Simulation summary

formula	method	min. Al-Al interatomic distance, d_min [Å]
Σ35 (513)[11-2] symmetric tilt grain boundary in fcc Al	r²SCAN	2.63